Calculated properties

crystal & space group & case & theory & result \\
\hline
Ba$_{3}$Sn$_{2}$SbO$_{9}$ & P-3m1, No. 164 & - & DFT-r2SCAN & least plasma energy over polarisations 2.00 eV; ratio of the second-greatest to the greatest of the three principal plasma energies 1; share of sunlight that a flat surface absorbs 68 %; transmittance of daylight through a film 200 nm thick 39 %; plasmonic quality −ε1/ε2 at 555 nm 0.00; reflectance at 555 nm 4 % \\
MgHf$_{2}$N$_{3}$ & Pnma, No. 62 & - & DFT-r2SCAN & least plasma energy over polarisations 4.27 eV; ratio of the second-greatest to the greatest of the three principal plasma energies 0.74; share of sunlight that a flat surface absorbs 45 %; transmittance of daylight through a film 200 nm thick 3 %; plasmonic quality −ε1/ε2 at 555 nm 0.00; reflectance at 555 nm 30 % \\
Ti3O5 & C2/m & wavelength: 555, thickness: 200 & DFT-r2SCAN & least plasma energy over polarisations 0.70 eV; ratio of the second-greatest to the greatest of the three principal plasma energies 0.70; reflectance at 555 nm 7 %; plasmonic quality −ε1/ε2 at 555 nm 0.00; lightness L* 33; redness a* 4 \\
Y4BiTe3 & Pm-3m & wavelength: 633, thickness: 10 & DFT-PBEsol & least plasma energy over polarisations 4.83 eV; ratio of the second-greatest to the greatest of the three principal plasma energies 1; reflectance at 633 nm 25 %; plasmonic quality −ε1/ε2 at 633 nm 0.00; lightness L* 60; redness a* -3 \\
Mg$_{3}$VO$_{2}$N$_{2}$ & R-3m, No. 166 & - & DFT-r2SCAN & least plasma energy over polarisations 0.02 eV; ratio of the second-greatest to the greatest of the three principal plasma energies 1; share of sunlight that a flat surface absorbs 72 %; transmittance of daylight through a film 200 nm thick 17 %; plasmonic quality −ε1/ε2 at 555 nm 0.00; reflectance at 555 nm 18 % \\
ZnAl$_{5}$ & P6$_{3}$/mmc, No. 194 & wavelength: 633, thickness: 10 & DFT-PBEsol & least plasma energy over polarisations 8.69 eV; ratio of the second-greatest to the greatest of the three principal plasma energies 1; reflectance at 633 nm 93 %; plasmonic quality −ε1/ε2 at 633 nm 3.51; lightness L* 97; redness a* 0.00 \\
Al$_{3}$CrZr$_{24}$N$_{32}$ & Pm-3m, No. 221 & wavelength: 555, thickness: 200 & DFT-r2SCAN & least plasma energy over polarisations 4.96 eV; ratio of the second-greatest to the greatest of the three principal plasma energies 1; width of the clear window above the lowest plasmon 0.11 eV; reflectance at 555 nm 10 %; plasmonic quality −ε1/ε2 at 555 nm 0.00; lightness L* 39 \\
SrNiH$_{3}$ & Pm-3m, No. 221 & - & DFT-r2SCAN & least plasma energy over polarisations 4.90 eV; ratio of the second-greatest to the greatest of the three principal plasma energies 1; share of sunlight that a flat surface absorbs 44 %; transmittance of daylight through a film 10 nm thick 77 %; plasmonic quality −ε1/ε2 at 633 nm 0.00; reflectance at 633 nm 4 % \\